With r²SCAN, we obtain for dilute-limit Ge incorporation in tetragonal Cu3AsSe4 (I-42m, tetragonal) (remark: it replaces As) a heat of solution at saturation of -0.08 eV and a change of volume of -3.7 Å³ per solute atom.
Calculations on a dilute Si solute in La3HfBi5 (P63/mcm) with r2SCAN+rVV10 (remark: it replaces Bi) yield a heat of solution at saturation of 1.47 eV and a change of volume of -8.1 Å³ per solute atom.
With r²SCAN, we obtain for a dilute S solute in Hf3Ge2 (P4/mbm) (remark: it replaces Ge) a heat of solution at saturation of 0.90 eV and a change of volume of -4.3 Å³ per solute atom.
With r²SCAN, we obtain for a dilute Al solute in YNi4As2 (P42/mnm) (remark: it replaces Ni) a heat of solution at saturation of 1.38 eV and a change of volume of 5.3 Å³ per solute atom.
Calculations on dilute-limit Ga incorporation in hexagonal Mn3Ge (P6_3/mmc, hexagonal) with r²SCAN (remark: it replaces Ge) yield a heat of solution at saturation of -0.07 eV and a change of volume of 1.0 Å³ per solute atom.
With r²SCAN, we obtain for a dilute Co solute in V2AlC MAX phase (P63/mmc) (remark: it replaces Al) a heat of solution at saturation of 0.93 eV, a change of volume of -2.4 Å³ per solute atom and a solute moment of 1.9 μB.
With r²SCAN, we obtain for dilute-limit V incorporation in tetragonal WSi2 (I4/mmm, tetragonal) (remark: it replaces W) a heat of solution at saturation of 0.03 eV and a change of volume of -2.5 Å³ per solute atom.
Calculations on dilute-limit Fe incorporation in orthorhombic RuIr3O8 (Immm, orthorhombic) with r²SCAN (remark: it replaces Ru) yield a heat of solution at saturation of 0.66 eV, a change of volume of -5.0 Å³ per solute atom and a solute moment of -1.2 μB.
Calculations on dilute-limit Co incorporation in orthorhombic GdRu2SiC (Cmcm, orthorhombic) with r²SCAN (remark: it replaces Ru) yield a heat of solution at saturation of 0.07 eV and a change of volume of -4.6 Å³ per solute atom.
With r²SCAN, we obtain for dilute-limit Mg incorporation in cubic TiV3N4 (Pm-3m, cubic) (remark: it replaces V) a heat of solution at saturation of -0.21 eV and a change of volume of 0.0 Å³ per solute atom.
With r²SCAN, we obtain for dilute-limit Mn incorporation in orthorhombic CaPdIn (Pnma, orthorhombic) (remark: it replaces In) a heat of solution at saturation of 0.30 eV, a change of volume of -4.1 Å³ per solute atom and a solute moment of 4.3 μB.
With r²SCAN, we obtain for a dilute Mg solute in B2 FeCo (Pm-3m) (remark: it replaces Fe) a heat of solution at saturation of 0.26 eV and a change of volume of 2.8 Å³ per solute atom.
With r²SCAN, we obtain for dilute-limit La incorporation in fluorite-type NiSi2 (remark: it replaces Si) a heat of solution at saturation of 5.21 eV and a change of volume of 26.3 Å³ per solute atom.
Calculations on dilute oxygen incorporated on the nitrogen sublattice (O_N) in ε-Fe2N (P-31m, trigonal) with r²SCAN yield a heat of solution at saturation of 1.23 eV, a change of volume of 3.9 Å³ per solute atom and a solute moment of 0.1 μB.
With r²SCAN, we obtain for dilute boron incorporated on the silicon sublattice (B_Si) in orthorhombic YNi2Si (Pnma, orthorhombic) a heat of solution at saturation of 0.88 eV and a change of volume of -8.4 Å³ per solute atom.
With r²SCAN, we obtain for dilute-limit Mo incorporation in L12 FeNi3 (Pm-3m, cubic) (remark: it replaces Fe) a heat of solution at saturation of 0.66 eV, a change of volume of 3.5 Å³ per solute atom and a solute moment of 0.2 μB.
Calculations on a dilute Mn solute in kagome FeSn (P6/mmm) with r²SCAN (remark: it replaces Fe) yield a heat of solution at saturation of -0.11 eV, a change of volume of 1.8 Å³ per solute atom and a solute moment of 3.1 μB.
Calculations on dilute-limit Sb incorporation in tetragonal ZrCuSiAs (P4/nmm, tetragonal) with r²SCAN (remark: it replaces Si) yield a heat of solution at saturation of 0.70 eV and a change of volume of 9.8 Å³ per solute atom.
With r²SCAN, we obtain for dilute-limit Si incorporation in hexagonal ZrRhSn (P-62c, hexagonal) (remark: it replaces Sn) a heat of solution at saturation of 0.62 eV and a change of volume of -7.7 Å³ per solute atom.
Calculations on a dilute B solute on N's site in beta-V2N (P-31m) with r²SCAN yield a heat of solution at saturation of 0.95 eV and a change of volume of 3.1 Å³ per solute atom.
With r²SCAN, we obtain for dilute hafnium incorporated on the chromium sublattice (Hf_Cr) in orthorhombic Cr3B4 (Immm, orthorhombic) a heat of solution at saturation of 1.36 eV and a change of volume of 7.8 Å³ per solute atom.
Calculations on dilute-limit Zn incorporation in hexagonal ZrP (P6_3/mmc, hexagonal) with r²SCAN (remark: it replaces Zr) yield a heat of solution at saturation of 0.94 eV and a change of volume of -0.6 Å³ per solute atom.
Calculations on dilute-limit Sn incorporation in Ni3Sn-type Ni3In with r²SCAN (remark: it replaces In) yield a heat of solution at saturation of -0.24 eV and a change of volume of -0.7 Å³ per solute atom.
With r²SCAN, we obtain for dilute-limit Si incorporation in orthorhombic CeRhAl (Pnma, orthorhombic) (remark: it replaces Al) a heat of solution at saturation of 0.02 eV and a change of volume of -4.4 Å³ per solute atom.
Calculations on dilute-limit Ru incorporation in orthorhombic NiGe2 (Cmce, orthorhombic) with r²SCAN (remark: it replaces Ni) yield a heat of solution at saturation of -0.05 eV and a change of volume of 3.3 Å³ per solute atom.
Calculations on a dilute P solute in SrNiGe3 (I4mm) with r²SCAN (remark: it replaces Ge) yield a heat of solution at saturation of 0.41 eV and a change of volume of -3.9 Å³ per solute atom.
With r²SCAN, we obtain for dilute-limit Cu incorporation in orthorhombic MnAl6 (remark: it replaces Al) a heat of solution at saturation of 0.49 eV and a change of volume of -1.8 Å³ per solute atom.
With r²SCAN, we obtain for dilute-limit Mg incorporation in hexagonal Y7Rh3 (P6_3mc, hexagonal) (remark: it replaces Y) a heat of solution at saturation of 0.25 eV and a change of volume of -8.9 Å³ per solute atom.
Calculations on dilute-limit Hf incorporation in orthorhombic Sc5Ge4 (Pnma, orthorhombic) with r²SCAN (remark: it replaces Sc) yield a heat of solution at saturation of -0.03 eV and a change of volume of 0.4 Å³ per solute atom.
Calculations on dilute-limit Sb incorporation in FeB-type TiSi with r²SCAN (remark: it replaces Si) yield a heat of solution at saturation of 1.51 eV and a change of volume of 10.6 Å³ per solute atom.
Calculations on dilute-limit Ru incorporation in hexagonal TaN (P-62m, hexagonal) with r²SCAN (remark: it replaces Ta) yield a heat of solution at saturation of 2.20 eV and a change of volume of -1.2 Å³ per solute atom.
With r²SCAN, we obtain for dilute-limit Mn incorporation in B2 RhAl (remark: it replaces Al) a heat of solution at saturation of -0.10 eV, a change of volume of 1.6 Å³ per solute atom and a solute moment of 4.0 μB.